formula  symmetry  case  method  result
MoIr  P4/mmm, tetragonal  -  PBEsol  lowest optical phonon at the zone centre (negative if imaginary) 142.8 cm⁻¹
Sr2K2AsPO8  Amm2, orthorhombic  on the lattice of Sr2Ag2AsPO8  PBEsol  lowest optical phonon at the zone centre (negative if imaginary) -81.46 cm⁻¹; mean electronic relative permittivity 2.921; long-wavelength refractive index (mean over directions) 1.709